First-principles data

optB88-vdW run on Sr8PtBi5 (space group I-4) finished: electronic DOS in a window of about ±0.4 eV centered on the Fermi energy = 0.569 states/eV per atom